DFT results

| compound | system | functional | remark | result |
|---|---|---|---|---|
| AlMe2Cl adsorbed on amorphous SiO2 with 4.1 OH per nm² | coverage 0.69 per nm², intact | rev-vdW-DF2//r2SCAN+rVV10 | the same calculation in r2SCAN+rVV10 missed its lab check; one small patch, and a learned potential made the glass; the surface is metastable, as it has a lower form | ΔE_ads relative to ½ [Al(CH3)2Cl]2(g) -0.73 eV |
| H/CoSi(100) (Co–Si-terminated surface) | 1.3 H atoms/nm², most stable site | BEEF-vdW on rescaled rev-vdW-DF2 geometries | the same calculation in rev-vdW-DF2 missed its lab check on pure metals; the clean slab may be magnetic | H binding energy on the surface relative to half a gas-phase H2 molecule (negative if exothermic) -0.08 eV |
| clean GaN(10-10) | reaction InCH3(g) → InCH3* (adsorption of a growth species), 1.32 nm² cell | HSE06-D3(BJ)//r2SCAN+rVV10 | not checked against measurements | reaction energy for adsorption (negative if exothermic) -2.34 eV |
| AlMe2Cl adsorbed on bare Ag(111) | coverage 0.87 per nm², intact | rev-vdW-DF2 | the same calculation in r2SCAN+rVV10 missed its lab check | ΔE_ads relative to ½ [Al(CH3)2Cl]2(g) -0.13 eV |
| AlCl3 adsorbed on Ge(100)-(2×1), with one SH and one H on each dimer, and every SH on the same side of the row | coverage 0.78 per nm², intact | ωB97M-V//r2SCAN+rVV10 | not checked against measurements | adsorption energy per half Al2Cl6 molecule consumed, free Al2Cl6 as reference -0.60 eV |
| atomic F on the Si-terminated C54-TiSi2(111) surface | axes a < b < c, 1.5 F atoms/nm², most stable site | RPBE on rescaled rev-vdW-DF2 geometries | the same calculation in rev-vdW-DF2 missed its lab check on pure metals; the clean surface is partly reconstructed | adsorption energy (F taken from gaseous HF minus ½ H2, negative if exothermic) -1.03 eV |
| AlCl3 on the unhydroxylated clean wz-ZnO(10-10) surface | coverage 0.75 per nm², intact | RPBE-D3//r2SCAN+rVV10 | not checked against measurements | adsorption energy per half Al2Cl6 molecule consumed, free Al2Cl6 as reference -2.83 eV |
| pristine GaAs(001) c(4×4)β | reaction As2(g) → As2* (adsorption of a growth species), 1.28 nm² cell | r2SCAN+rVV10 | not checked against measurements; a bond of the slab itself opens; includes a rearrangement of the surface | reaction energy for adsorption (negative if exothermic) -1.15 eV |
| AlCl3 adsorbed on amorphous Al2O3 with 7.2 F per nm² | coverage 0.90 per nm², intact | RPBE-D3//r2SCAN+rVV10 | not checked against measurements; one small patch, and a learned potential made the glass; the surface is metastable, as it has a lower form; a bond of the surface opens | adsorption energy per half Al2Cl6 molecule consumed, free Al2Cl6 as reference -1.10 eV |
| single N2 molecule on freestanding graphene with a pore formed by removing one six-carbon ring and substituting N for the 6 edge atoms | - | HSE06-D3(BJ) on r2SCAN+rVV10 geometries | r2SCAN+rVV10 missed its lab check on the few such cases measured | adsorption energy (in its physisorption well on the way in, negative if bound) -0.174 eV; adsorption energy (in its physisorption well on the way out, negative if bound) -0.100 eV |
| atomic O on the Al-terminated θ-CuAl2(001) surface | 1.4 O atoms/nm², most stable site | r2SCAN+rVV10 on rescaled rev-vdW-DF2 geometries | the same calculation in rev-vdW-DF2 missed its lab check on pure metals | ΔE_ads for H2O(g) + * → O* + H2(g) (negative if exothermic) -2.26 eV |
| AlMe3 adsorbed on fluorinated bixbyite In2O3(111), with 10.1 F per nm² | coverage 0.56 per nm², intact | ωB97M-V//r2SCAN+rVV10 | not checked against measurements; partly dissociated, with a bond stretched by over 18%; one of several forms of this termination; at best metastable, as a reacted form is lower in r2SCAN+rVV10 | adsorption energy referenced to half a gas-phase Al2Me6 dimer -1.70 eV |
| AlCl3 on an initially clean (110) surface of InP | coverage 0.68 per nm², intact | rev-vdW-DF2//r2SCAN+rVV10 | the same calculation in r2SCAN+rVV10 missed its lab check | adsorption energy per half Al2Cl6 molecule consumed, free Al2Cl6 as reference -1.50 eV |
| surface-bound atomic fluorine on tungsten (110) | 1.8 F atoms/nm², most stable site | r2SCAN+rVV10 on rescaled rev-vdW-DF2 geometries | the same calculation in rev-vdW-DF2 missed its lab check on pure metals | adsorption energy (F taken from gaseous HF minus ½ H2, negative if exothermic) -1.30 eV |
| AlCl3 adsorbed on 4H-SiC(0001), with one OH on each top Si atom | coverage 1.02 per nm², intact | HSE06-D3//r2SCAN+rVV10 | not checked against measurements; an idealized termination | adsorption energy per half Al2Cl6 molecule consumed, free Al2Cl6 as reference -1.13 eV |
| BH3 on hydroxylated monoclinic HfO2(-111) with 2.3 terminal and 2.3 bridging OH per nm² | coverage 0.76 per nm², intact | HSE06-D3//r2SCAN+rVV10 | not checked against measurements | adsorption energy per half B2H6 molecule consumed, free B2H6 as reference -1.03 eV |
| surface-bound atomic carbon on palladium (100) | 1.6 C atoms/nm², most stable site | rev-vdW-DF2 | this method missed its lab check on pure metals | E_ad for CH4(g) → C(ad) + 2 H2(g) (E_ad < 0 exothermic) 0.77 eV |
| one HF molecule on free-standing monolayer 1H-MoS2 with one S vacancy in the upper face | - | HSE06-D3(BJ) on r2SCAN+rVV10 geometries | r2SCAN+rVV10 missed its lab check on the few such cases measured | adsorption energy (in its physisorption well on the upper side, negative if bound) -0.227 eV |
| AlMe3 adsorbed on Si(100)-(2×1), with one OH and one H on each dimer, and every OH on the same side of the row | coverage 0.85 per nm², intact | HSE06-D3//r2SCAN+rVV10 | not checked against measurements; at best metastable, as a reacted form is lower in r2SCAN+rVV10 | adsorption energy referenced to half a gas-phase Al2Me6 dimer -0.78 eV |
| AlMe3 adsorbed on β-Si3N4(0001) with 6.0 NH2 and 6.0 NH per nm² | coverage 0.67 per nm², intact | rev-vdW-DF2//r2SCAN+rVV10 | not checked against measurements | adsorption energy referenced to half a gas-phase Al2Me6 dimer -0.85 eV |
| AlMe3 adsorbed on hydroxylated MgO(111), with 13.1 bridging OH per nm² | coverage 1.09 per nm², intact | ωB97M-V//r2SCAN+rVV10 | not checked against measurements | adsorption energy referenced to half a gas-phase Al2Me6 dimer -1.18 eV |
| AlMe3 adsorbed on Si0.5Ge0.5(100)-(2×1), with one H on each dimer atom | coverage 0.82 per nm², intact | HSE06-D3//r2SCAN+rVV10 | not checked against measurements; one random arrangement of the alloy; at best metastable, as a reacted form is lower in r2SCAN+rVV10 | adsorption energy referenced to half a gas-phase Al2Me6 dimer -0.16 eV |
| AlMe3 adsorbed on bare Nb(110) | coverage 0.81 per nm², intact | r2SCAN+rVV10 | this method missed its lab check; at best metastable, as a reacted form is lower in r2SCAN+rVV10 | adsorption energy referenced to half a gas-phase Al2Me6 dimer -1.87 eV |
| AlCl3 on the clean SrO-terminated tetragonal SrTiO3(001) surface | coverage 0.83 per nm², intact | ωB97M-V//r2SCAN+rVV10 | not checked against measurements; the real surface's reconstruction is left out | adsorption energy per half Al2Cl6 molecule consumed, free Al2Cl6 as reference -3.90 eV |
| AlMe3 adsorbed on AlN(10-10), with one F on each top Al and one H on each top N | coverage 1.08 per nm², intact | RPBE-D3//r2SCAN+rVV10 | not checked against measurements | adsorption energy referenced to half a gas-phase Al2Me6 dimer -0.32 eV |
| atomic N on the Mo(111) surface | 1.9 N atoms/nm², most stable site | BEEF-vdW on rescaled rev-vdW-DF2 geometries | the same calculation in rev-vdW-DF2 missed its lab check on pure metals | N adsorbate formation energy relative to NH3(g) less 3/2 H2(g) (negative means exothermic) -0.51 eV |
| Ru(0001) with adsorbed BH3 and no other surface species or termination layer | coverage 0.99 per nm², intact | vdW-DF2 | the same calculation in r2SCAN+rVV10 missed its lab check | adsorption energy per half B2H6 molecule consumed, free B2H6 as reference -1.12 eV |
| bare GaSb(110) with adsorbed AlMe2Cl | coverage 0.63 per nm², intact | rev-vdW-DF2//r2SCAN+rVV10 | the same calculation in r2SCAN+rVV10 missed its lab check | ΔE_ads relative to ½ [Al(CH3)2Cl]2(g) -0.53 eV |
| AlMe2Cl adsorbed on bare monoclinic ZrO2(-111) | coverage 0.75 per nm², intact | ωB97M-V//r2SCAN+rVV10 | not checked against measurements | ΔE_ads relative to ½ [Al(CH3)2Cl]2(g) -2.23 eV |
| single neon atom on a pristine suspended single-layer 1H-MoSe2 membrane | - | HSE06-D3(BJ) on r2SCAN+rVV10 geometries | r2SCAN+rVV10 missed its lab check on the few such cases measured | E_ads (physisorption, negative = bound) -0.043 eV; potential energy at the intrapore minimum (free-gas limit taken as zero) 7.10 eV |
| AlMe3 adsorbed on TiN(111), with a full layer of O in the places of the next N, and H on one O in three | coverage 1.08 per nm², intact | vdW-DF2 | not checked against measurements; an idealized termination | adsorption energy referenced to half a gas-phase Al2Me6 dimer -1.00 eV |
| one H2 molecule on free-standing pristine monolayer 1H-MoSe2 | - | rev-vdW-DF2 on r2SCAN+rVV10 geometries | r2SCAN+rVV10 missed its lab check on the few such cases measured | E_ads (physisorption, negative = bound) -0.046 eV |